Simulation summary

We ran hybrid DFT (HSE06) on platinum vacancy in free-standing single-layer 1T-PtSe2 and found that its thermodynamically stable charge state with the Fermi level at mid-gap is 0.00 e, its most positive thermodynamically stable charge is 1 e and its minimum stable charge state is -1 e.